Simulation summary

crystal & symmetry & case & method & remark & result \\
\hline
Fe3Al2 & Fdd2 & (010) face, 6.1 Å film & hybrid DFT (HSE06) & doubtful: the cells may differ in a second way, such as a distortion that only some of them made, so their differences needn't come from the stated change & density of electronic states g(E) within roughly 0.2 eV on either side of the Fermi level 0.322 states/eV per atom; spin polarization around the Fermi energy -15.58 %; largest on-site spin moment 2.966 μ_B \\
chalcopyrite ZnSiAs2 & - & iron incorporated on the silicon sublattice, 1 in 8 & r²SCAN+rVV10 & - & theoretical occupied-unoccupied gap 0.000 eV \\
LaZnIn & P63mc & - & DFT (LDA) & - & density of electronic states g(E) within roughly 0.4 eV on either side of the Fermi level 0.384 states/eV per atom \\
NiAu2Sn4 & C2/m & (001) face, 17.3 Å film & DFT-PBEsol & - & density of electronic states g(E) within roughly 0.2 eV on either side of the Fermi level 0.431 states/eV per atom \\
Cd2GeAs4 & Pnma & manganese incorporated on the germanium sublattice, 1 in 4 & r²SCAN+rVV10 & doubtful: the moment doesn't fit the electron count, so bands are partly filled on this k-mesh & net spin magnetic moment per cell 3.556 μ_B; largest on-site spin moment 3.797 μ_B \\
BaPdZnAl & R3m & (11-20) face, 10.9 Å film & PET-OMAD-S (machine-learned potential) & - & surface energy σ 0.85 J m⁻² \\
SiSbSe3 & R-3 & nanosheet, 1 layer & HSE06+D3 & - & cleaving energy 0.20 J m⁻² \\
SrAcO2I & I4mm & - & hybrid DFT (HSE06) & - & ΔHf -2.95 eV/atom \\